DFT results

Calculations on a Si vacancy with added 2 H near the interface of SiO2 on Si(001) (model 3) (in the silicon, 3.4 Å away from interface 1) with r2SCAN (remark: one site in one model; a nearby site is lower; a lower state of another sort isn't counted; includes a wider rearrangement of the stack; not checked against measurements) yield a passivation reaction energy (negative if exothermic) exchanging atoms with H2 molecules (Fermi level at mid-gap of Si) of -1.33 eV.
Calculations on an O vacancy with added H near the interface of amorphous HfO2 on amorphous In3GaZn2O8 (0.1 Å into the amorphous HfO2 from interface 1) with r2SCAN (remark: one site in one model; a lower structure may be missing; the passivant doesn't stay bonded at the defect; includes a wider rearrangement of the stack; not checked against measurements) yield a passivation reaction energy (negative if exothermic) exchanging atoms with H2 molecules (Fermi level at mid-gap of amorphous In3GaZn2O8) of -1.72 eV.
With HISS, we obtain for a Si dangling bond (backed by three N) with added H near the interface of SiO2 on Si3N4 (6.8 Å into the amorphous Si3N4 from interface 1) (remark: one site in one model; a lower structure may be missing; not checked against measurements) a passivation reaction energy (negative if exothermic) exchanging atoms with H2 molecules (Fermi level at mid-gap of amorphous Si3N4) of -0.09 eV.
Calculations on a Ge dangling bond (backed by three Ge) with added H near the interface of GeO2 on Ge(001) (model 2) (in the germanium, 0.0 Å away from interface 2) with HSE06 (remark: one site in one model; a lower structure may be missing; not checked against measurements) yield a passivation reaction energy (negative if exothermic) exchanging atoms with H2 molecules (Fermi level at mid-gap of Ge) of -0.44 eV.
Calculations on near-interface Ge_Ga plus H in an a-Al2O3/a-InGa3Zn2O8 stack (depth in a-InGa3Zn2O8 = 2.1 Å, relative to interface 1) with HISS (remark: one site in one model; includes a wider rearrangement of the stack; not checked against measurements) yield a passivation reaction energy (negative if exothermic) exchanging atoms with H2 molecules (Fermi level at mid-gap of amorphous InGa3Zn2O8) of -1.90 eV.
With HSE06, we obtain for oxygen vacancy with incorporated hydrogen near the interface between amorphous SiO2 and the amorphous InGaZnO4 beneath it (depth in a-SiO2 = 1.6 Å, relative to interface 1) (remark: one site in one model; the passivant doesn't stay bonded at the defect; an unsure charge correction; not checked against measurements) a passivation reaction energy (negative if exothermic) exchanging atoms with H2 molecules (Fermi level at mid-gap of amorphous InGaZnO4) of -1.16 eV.
With r2SCAN, we obtain for near-interface Fe_Ga plus H in an a-Al2O3/a-InGaZnO4 stack (depth in a-InGaZnO4 = 2.3 Å, relative to interface 1) (remark: one site in one model; not checked against measurements) a passivation reaction energy (negative if exothermic) exchanging atoms with H2 molecules (Fermi level at mid-gap of amorphous InGaZnO4) of -1.88 eV.
With HSE06, we obtain for near-interface Si_Ga plus H in an a-HfO2/a-InGaZnO4 stack (depth in a-InGaZnO4 = 2.8 Å, relative to interface 1) (remark: one site in one model; includes a wider rearrangement of the stack; not checked against measurements) a passivation reaction energy (negative if exothermic) exchanging atoms with H2 molecules (Fermi level at mid-gap of amorphous InGaZnO4) of -2.01 eV.
With r2SCAN, we obtain for near-interfacial V_O defect containing 2 added H atoms, a-HfO2 on a-InGaZn4O7 (depth in a-InGaZn4O7 = 0.6 Å, relative to interface 1) (remark: one site in one model; a nearby site is lower; a lower state of another sort isn't counted; includes a wider rearrangement of the stack; a lower structure may be missing; the passivant doesn't stay bonded at the defect; not checked against measurements) a passivation reaction energy (negative if exothermic) exchanging atoms with H2 molecules (Fermi level at mid-gap of amorphous InGaZn4O7) of -1.89 eV.
With HSE06, we obtain for an undercoordinated C site (three Si neighbors, one dangling bond) to which H has been added near the boundary between SiO2 and 4H-SiC(11-20) (0.9 Å deep in the 4H-SiC, measured from interface 2) (remark: one site in one model; a lower structure may be missing; this method missed its lab check) a passivation reaction energy (negative if exothermic) exchanging atoms with H2 molecules (Fermi level at mid-gap of 4H-SiC) of -2.05 eV.
Calculations on Al on In's site with added H near the interface of amorphous HfO2 on amorphous In2O3 (3.0 Å into the amorphous In2O3 from interface 1) with HISS (remark: one site in one model; not checked against measurements) yield a passivation reaction energy (negative if exothermic) exchanging atoms with H2 molecules (Fermi level at mid-gap of amorphous In2O3) of -2.48 eV.
Calculations on a dangling bond on twofold Si-coordinated N with H added near the Si3N4/Si(001) interface (in the silicon, 0.1 Å away from interface 2) with r2SCAN (remark: one site in one model; a lower structure may be missing; the same calculation in HSE06 missed its lab check) yield a passivation reaction energy (negative if exothermic) exchanging atoms with H2 molecules (Fermi level at mid-gap of Si) of -1.30 eV.
Calculations on a regular As-As bond with added H near the interface of Al2O3 on As-terminated In0.5Ga0.5As(001) (1.2 Å into the In0.5Ga0.5As from interface 1, the upper As-terminated (001) face of In0.5Ga0.5As against Al2O3) with HISS (remark: one site in one model; includes a wider rearrangement of the stack; not checked against measurements) yield a passivation reaction energy (negative if exothermic) exchanging atoms with H2 molecules (Fermi level at mid-gap of In0.5Ga0.5As) of -0.50 eV.
With HSE06, we obtain for N on O's site with added H near the interface of amorphous HfO2 on amorphous InGa3Zn2O8 (6.4 Å into the amorphous InGa3Zn2O8 from interface 1) (remark: one site in one model; the passivant doesn't stay bonded at the defect; not checked against measurements) a passivation reaction energy (negative if exothermic) exchanging atoms with H2 molecules (Fermi level at mid-gap of amorphous InGa3Zn2O8) of -2.33 eV.
With r2SCAN, we obtain for an N dangling bond (backed by three Ga) with added H near the interface of Al2O3 on GaN(0001) (interface 2 (Al2O3 on N-polar GaN(000-1)), 1.3 Å into the GaN) (remark: one site in one model; a lower structure may be missing; not checked against measurements) a passivation reaction energy (negative if exothermic) exchanging atoms with H2 molecules (Fermi level at mid-gap of GaN) of -2.07 eV.
Calculations on a Si dangling bond (backed by one Ge, one O and one Si) with added H near the interface of HfO2/SiO2 on Si0.75Ge0.25(001) strained to Si (0.6 Å into the Si0.75Ge0.25 from interface 1, the upper (001) face of Si0.75Ge0.25 against SiO2) with HSE06 (remark: one site in one model; a lower structure may be missing; this method missed its lab check) yield a passivation reaction energy (negative if exothermic) exchanging atoms with H2 molecules (Fermi level at mid-gap of Si0.75Ge0.25) of -1.24 eV.
Calculations on Fe on In's site with added H near the interface of amorphous Al2O3 on bixbyite In2O3(001) (3.7 Å into the bixbyite In2O3 from interface 1) with HSE06 (remark: one site in one model; not checked against measurements) yield a passivation reaction energy (negative if exothermic) exchanging atoms with H2 molecules (Fermi level at mid-gap of bixbyite In2O3) of -1.56 eV.